- monoclinic Pd3AgTe(010) surface (P21/m, monoclinic), 9.4 Å thin film: HISS theoretical band gap 0.00 eV